DFT results

r²SCAN run on La3AlTiS7 (P63), (11-20) surface, ending in La over LaS2 finished: local magnetic moment of the topmost Ti atoms = 1.19 Bohr magnetons
r²SCAN run on tetranickel nitride (Ni4N) (Pm-3m), (110) face, a half layer of Ni termination above Ni2N finished: local magnetic moment of the topmost Ni atoms = 0.55 Bohr magnetons
r²SCAN run on Eu3Ag2 (P4/mbm), (110) surface, ending in half a plane of Eu over Eu finished: local magnetic moment of the topmost Eu atoms = 7.04 Bohr magnetons
r²SCAN run on Co4Al3Si (P4/mmm), (100) face, a half layer of Co termination above Al3Si finished: local magnetic moment of the topmost Co atoms = 1.27 Bohr magnetons
r²SCAN run on CeCuSb2 (P4/nmm), (100) face, CeCuSb2 termination above CeCuSb2 finished: local magnetic moment of the topmost Ce atoms = 1.02 Bohr magnetons
r²SCAN run on EuAuIn2 (Cmcm), (021) surface, ending in Eu over In finished: local magnetic moment of the topmost Eu atoms = 6.92 Bohr magnetons
r2SCAN+U run on MgV2O4 (I41/a), (110) face, a half layer of Mg termination above V2O4, pattern: 2 of 2 that end so finished: local magnetic moment of the topmost V atoms = 1.45 Bohr magnetons
r²SCAN run on KNaGdNbO5 (P4/nmm), (101) face, a half layer of Na termination above 2 O finished: local magnetic moment of the topmost Gd atoms = 6.84 Bohr magnetons
r²SCAN run on NaNpO2(CO3) (Pmn21), (110) face, O termination above a half layer of Np2O4, C, O and O finished: local magnetic moment of the topmost Np atoms = 1.53 Bohr magnetons
r2SCAN+U+rVV10 run on beta-K2SO4-type rubidium tetrachlorocobaltate, (001) face, Rb termination above 2 Cl, pattern: 1 of 2 that end so finished: local magnetic moment of the topmost Co atoms = 2.56 Bohr magnetons
r²SCAN run on VAu4 (I4/m), (121) face, VAu4 termination above VAu4 finished: local magnetic moment of the topmost V atoms = 2.44 Bohr magnetons
r²SCAN run on MnSnSb (Fmmm), (001) face, a half layer of Sn termination above Sb finished: local magnetic moment of the topmost Mn atoms = 3.84 Bohr magnetons
r2SCAN+U run on NiSb2O6 (P42/mnm), (001) surface, ending in half a plane of NiO2 over SbO2 finished: local magnetic moment of the topmost Ni atoms = 1.58 Bohr magnetons
r²SCAN run on CsCl-type MnZn, (110) face, MnZn termination above MnZn finished: local magnetic moment of the topmost Mn atoms = 4.02 Bohr magnetons
r2SCAN+U run on RbVO(PO4) (P212121), (001) surface, ending in O over 2 O finished: local magnetic moment of the topmost V atoms = 0.67 Bohr magnetons
r²SCAN run on YbRu3B2 (P6/mmm), (11-20) face, a half layer of Ru termination above YbRuB2 finished: local magnetic moment of the topmost Yb atoms = 0.41 Bohr magnetons
r²SCAN run on titanium (Ti) (Fmmm), (010) face, Ti termination above Ti finished: local magnetic moment of the topmost Ti atoms = 0.91 Bohr magnetons
r²SCAN run on Mn2SnS4 (Cmmm), (010) face, a half layer of SnS2 termination above Mn2S2 finished: local magnetic moment of the topmost Mn atoms = 4.30 Bohr magnetons
r²SCAN run on FeCo3Al2 (P4/mmm), (100) face, a half layer of Co termination above FeAl2 finished: local magnetic moment of the topmost Fe atoms = 3.11 Bohr magnetons
r²SCAN run on CaCrOTe2 (C2/m), (20-1) face, a half layer of Cr termination above Te finished: local magnetic moment of the topmost Cr atoms = 1.69 Bohr magnetons
r2SCAN+rVV10 run on NaGdSe2 (R-3m), (10-11) surface, ending in half a plane of Na over Se finished: local magnetic moment of the topmost Gd atoms = 6.98 Bohr magnetons
r2SCAN+U run on Fe2ScF9 (P-3m1), (10-10) face, a half layer of F termination above FeF, 2 F and ScF finished: local magnetic moment of the topmost Fe atoms = 3.78 Bohr magnetons
r2SCAN+U run on Cs2Cr(SO4)2·6H2O (P21/c), (10-2) surface, ending in 2 H over O finished: local magnetic moment of the topmost Cr atoms = 3.17 Bohr magnetons
r²SCAN run on ScFe4Al (F-43m), (100) face, a half layer of Sc termination above 2 Fe finished: local magnetic moment of the topmost Sc atoms = 0.50 Bohr magnetons, local magnetic moment of the topmost Fe atoms = 2.82 Bohr magnetons